Calculated properties

compound & case & theory & remark & result \\
\hline
2H-WS$_2$ & beryllium incorporated on the tungsten sublattice (Be$_{\mathrm{W}}$), dopant-favourable growth limit, (Δμ_Be, Δμ_W) = (-2.47, -2.74) eV with respect to the elements & r2SCAN+rVV10 with HSE06 band edges & not checked against measurements & defect formation energy at the valence band maximum (q = 0) 4.26 eV \\
gas-phase reaction Sn(vinyl)Cl3 → SnCl3 + vinyl & - & ωB97M(2)//PBE0-D3(BJ) & not checked against measurements & bond dissociation enthalpy, ΔH_298 318.2 kJ mol⁻¹ \\
pair of neutral F and Co atoms in vacuum & lowest-energy spin-unrestricted solution found & scalar-relativistic r2SCAN & - & ⟨S²⟩ at 0.4 Å 2.09; ⟨S²⟩ at 0.45 Å 2.08; ⟨S²⟩ at 0.5 Å 2.07; ⟨S²⟩ at 0.6 Å 2.04; ⟨S²⟩ at 0.7 Å 2.02; ⟨S²⟩ at 0.8 Å 2.01 \\
(Mg, Si)-codoped w-AlN with Mg on 12.5% and Si on 12.5% of cation sites & zero stress, one Al$_{36}$Mg$_6$Si$_6$N$_{48}$ SQS supercell, coherent switching path through the planar layered-hexagonal structure & r2SCAN+rVV10 & - & mean anion displacement between the two polarization states, relative to the cations 1.176 Å; average dynamical charge per anion along the switching path -2.99 e \\
single Li atom on freestanding pristine monolayer 1T-PtS$_2$ & - & HSE06+rVV10 on r2SCAN+rVV10 geometries & not checked against measurements & cross-layer diffusion barrier starting at the landing site 2.58 eV \\
Rh(CH$_2$CHCH)(CO)$_2$(a) → Rh(CO)$_2$(a) + CH$_2$CHCH(a) on the rhodium (111) surface & - & rev-vdW-DF2 & this method missed its lab check; DFT didn't follow the whole path & activation barrier relative to the adsorbed reactant 0.64 eV \\
gas-phase reaction ZnCl(NEtMe) → ZnCl + NEtMe & - & a collision-limit estimate on CCSD(T)//PBE0-D3(BJ) & not checked against measurements & log10 of the upper limit to the high-pressure-limit rate constant (s⁻¹) at 200 °C -15.2; log10 of the upper limit to the high-pressure-limit rate constant (s⁻¹) at 300 °C -9.3; log10 of the upper limit to the high-pressure-limit rate constant (s⁻¹) at 400 °C -5.2 \\
reaction SiBr* → Br* + Si* on Mo/Si-terminated tetragonal MoSi2(110) & - & rev-vdW-DF2 & this method missed its lab check & activation barrier relative to the adsorbed reactant 0.04 eV \\
Pca2₁ ZrO$_2$ with Ce on 6.25% of cation sites, the dopants filling neighbouring cation planes one after another along b & fully relaxed (zero stress), Zr$_{30}$Ce$_2$O$_{64}$ supercell, single ferroelectric domain, Voigt axes 1 ∥ long lattice vector and 3 ∥ P counted from fluorite & GGA-PBEsol & not checked against measurements & C$_{44}$ 79 GPa; C$_{55}$ 80 GPa; C$_{66}$ 114 GPa \\
amorphous Ta2O5 with 4.7 OH per nm² & H2 adsorbed on a full inhibitor layer of acetic acid (bound by AcOH + OH* → C2H3O2* + H2O; 3.9 per nm²), 1.27 nm² cell & optB88-vdW//r2SCAN+rVV10 & r2SCAN+rVV10 missed its lab check on layers' densities and losses; one patch of a glass that a learned potential made; the reference surface relaxed to a lower form; the slab has a lower form & molecular adsorption energy (negative if bound) -0.12 eV \\
gas-phase dissociative electron attachment e⁻ + BH2(OEt) → BH2⁻ + OEt & - & PBE0-D3(BJ)//ωB97X-D3(BJ) & not checked against measurements; a ground state's spin is unsure; a structure keeps a stray imaginary mode & thermodynamic threshold energy at 0 K 5.37 eV \\
bare Cu(111) & reaction Ru(EtCp)2 → C14H17Ru* + H* (by C-H scission; Ru(EtCp)2 = bis(ethylcyclopentadienyl)ruthenium) at a full inhibitor layer of butylamine (bound by BuNH2 → C4H10N* + ½ H2; 6.1 per nm²), less one molecule per cell,, 1.48 nm² cell, gas at 10 Pa & transition-state theory on r2SCAN+rVV10 & not checked against measurements; an unconfirmed saddle; with estimated vibrations & k$_B$ T² d ln k/dT for the reaction from the adsorbed state at 250 °C 2.00 eV; log₁₀ of the Arrhenius prefactor for the surface reaction starting from the adsorbed state, in s⁻¹, at 250 °C 13.9; base-10 logarithm of the unimolecular rate constant from the adsorbed state in s⁻¹ at 250 °C -5.4; log10 of the reverse rate constant in s⁻¹ at 250 °C 8.4; decadic logarithm of the reaction probability per incident molecule at 250 °C -17.6 \\
InGaZnO$_4$ (amorphous, low density, 5.24 g/cm³) & O atom (bonded to 2 In and 1 Ga at 1.82 to 2.15 Å), pristine, quenched model 5 & r²SCAN & such values missed their lab check; a learned potential made the glass & ¹⁷O quadrupole coupling C_Q (eQV_zz/h) 4.07 MHz; quadrupolar asymmetry 0.31 \\
a-Al$_2$O$_3$ with an OH site density of 7.2 sites/nm² & reaction O-[C3H9Si]* + HfCl4 → O-HfCl3* + [C3H9Si]Cl at a full inhibitor layer of (dimethylamino)trimethylsilane (bound by SiMe3(NMe2) + H* → SiC3H9* + C2H7N; 2.7 per nm²), 1.11 nm² supercell, gas pressure 10 Pa & transition-state theory on HSE06-D3(BJ)//r2SCAN+rVV10 & not checked against measurements; one patch of a glass that a learned potential made; the slab has a lower form; with estimated vibrations & log10 of the net turnover frequency in s⁻¹ at 150 °C, neglecting competing reactions -6.1; log10 of the net turnover frequency in s⁻¹ at 250 °C, neglecting competing reactions -5.2; log10 of the net turnover frequency in s⁻¹ at 350 °C, neglecting competing reactions -4.6 \\
single Cr atom on freestanding pristine monolayer 1T-SnS$_2$ & at the saddle point for penetration through the sheet & r2SCAN+rVV10 & - & energy required to deform the sheet 4.48 eV \\
beta-Si$_3$N$_4$ (0001) surface bearing 6.0 NH$_2$ and 6.0 NH per nm² & etch step (*N)2SiF2 + H2O(g) → (*N)SiF2(OH) + *NH (H2O breaking the Si-N back bond; once the site has reacted with 1 HF; the site also has a dative bond to *NH2), A = 1.50 nm² per surface cell & ωB97M-V//r2SCAN+rVV10 & not checked against measurements & E$_{ads}$ before reaction (negative = bound) -0.56 eV; energy of the product relative to the separated reactants -0.61 eV \\